Simulation summary

Formula  System  Theory  Remark  Result
melt-quenched amorphous TiTaPbOx (Ti:Ta:Pb = 67:28:5)  -  r2SCAN+rVV10  a learned potential made the glass; this method failed its lab check; its conductivities tend to be low  AF thermal conductivity at 100 K 0.409 W/(m·K); AF thermal conductivity at 150 K 0.592 W/(m·K); AF thermal conductivity at 200 K 0.727 W/(m·K); AF thermal conductivity at 250 K 0.826 W/(m·K); AF thermal conductivity at 400 K 0.990 W/(m·K); AF thermal conductivity at 500 K 1.04 W/(m·K)
melt-quenched amorphous TiNbBiOx (Ti:Nb:Bi = 69:19:12)  -  r2SCAN+rVV10  a learned potential made the glass; this method failed its lab check; its conductivities tend to be low  κ at 300 K in the Allen-Feldman model 0.996 W/(m·K); α(300 K) 0.398 mm²/s
melt-quenched amorphous Hf-Al-O-N (cation ratio Hf:Al = 54:46, N/(N+O) = 0.44)  -  r2SCAN meta-GGA  a learned potential made the glass  εs 17.769
melt-quenched amorphous InGeWOx (In:Ge:W = 59:22:19)  -  r2SCAN+rVV10  a learned potential made the glass  density ρ 6.341 g/cm³; E-modulus 84.551 GPa; average cation CN 5.299; bond length (mean) 2.028 Å; formation energy -1.905 eV per atom
amorphous ZrO2  H on O's site, mean over sites  HSE06 hybrid DFT  this method missed its lab check; a learned potential made the glass  vertical level position in the gap measured from EV, charge change 0 to +1 3.71 eV; vertical charge transition level below the CBM, charge 0 to +1 1.51 eV
melt-quenched amorphous As–Sb–Se (43 at.% As, 18 at.% Sb and 39 at.% Se)  -  r2SCAN+rVV10  a learned potential made the glass  mean Born effective charge of arsenic 0.42 e; mean Born effective charge of antimony 2.79 e; mean Born effective charge of selenium -1.78 e
melt-quenched amorphous yttrium silicon oxide (Si/(Y+Si) = 0.06)  -  r2SCAN+rVV10  a learned potential made the glass  density ρ 5.002 g/cm³; E-modulus 112.070 GPa; average cation CN 5.992; bond length (mean) 2.260 Å; formation energy -3.768 eV per atom
a-W–Hf–Ni (51 at.% W, 39 at.% Hf and 10 at.% Ni)  -  r2SCAN meta-GGA  a learned potential made the glass; some cells are partly ordered; this method failed its lab check  κ_total at 300 K 5.05 W/(m·K); electronic thermal conductivity at 300 K 4.53 W/(m·K); lattice component of the thermal conductivity at 300 K 0.52 W/(m·K)